DFT results

* triclinic AgRe2O8 in P-1: r2SCAN+rVV10 calculated band gap 0.78 eV
* triclinic C25H20N2O8 in P1: r2SCAN r2SCAN gap without the coupling 1.85 eV
* trigonal RbMnNpO6 in P312: r2SCAN shifted to the HSE06 gap refractive index at 589 nm (across c) 2.24, refractive index at 589 nm (along c) 1.91
* tetragonal YAgCr2O8 in I-4: r2SCAN elastic constant (C11) 163 GPa, elastic constant (C12) 79.1 GPa, elastic constant (C13) 77.7 GPa, elastic constant (C33) 149 GPa, elastic constant (C44) 38.0 GPa, elastic constant (C66) 47.4 GPa
* Mg4Pt5Al in P4/mmm: r2SCAN width of hyperbolic range 0.00 eV, mean interband ε2 from 800 to 2500 nm 36
* rhombohedral K4CeY3Se8 in R-3m: r2SCAN+rVV10 mean electron mass 0.75 m_e
* tetragonal Fe2Rh5Cu in I4/mmm: r2SCAN nearest neighbours (Fe–Rh) 2.65 Å, nearest neighbours (Rh–Cu) 2.65 Å, nearest neighbours (Rh–Rh) 2.65 Å
* monoclinic As2SeS2 in P2_1/c: r2SCAN+rVV10 hole density of states mass 1.1 m_e, effective density of valence states at 300 K 2.7e+19 per cm³, distance to the next valence band 0.14 eV
* triclinic GaCrF3 in P-1: r2SCAN+U+rVV10 electrons per atom (filled shells, Ga 4s) 1.5, band centre from the valence band top (filled shells, Ga 4s) -3.42 eV, electrons per atom (filled shells, Ga 4p) 0.8, band centre from the valence band top (filled shells, Ga 4p) -4.13 eV, electrons per atom (filled shells, Cr 3d) 4.3, band centre from the valence band top (filled shells, Cr 3d) -2.09 eV
* triclinic Ca4Mg3FeSi8O24 in P1: HSE06 calculated band gap 3.93 eV
* triclinic C15H13BrO4 in P-1: r2SCAN+rVV10 shifted to the HSE06 gap refractive index at 589 nm (at 31° from b) 1.63, refractive index at 589 nm (at 31° from a) 1.77, refractive index at 589 nm (at 43° from c) 1.91
* AgAuZn4 in C2/m: r2SCAN plasma frequency 8.39 eV, rms Fermi velocity 14.1 ×10⁵ m/s, resistivity times mean free path 10.2 ×10⁻¹⁶ Ω m², lowest plasma frequency 8.15 eV, highest plasma frequency 8.52 eV, resistivity times mean free path along best axis 9.89 ×10⁻¹⁶ Ω m²